DFT results

LaIrNi (space group P-6m2) by DFT-r2SCAN (remark: doubtful) -> electrical resistivity at 300 K 43.6 μΩ cm
TiTaNbRh (space group F-43m) by DFT-PBEsol (remark: doubtful: two programs disagree under PBEsol) -> electrical resistivity at 300 K 22.4 μΩ cm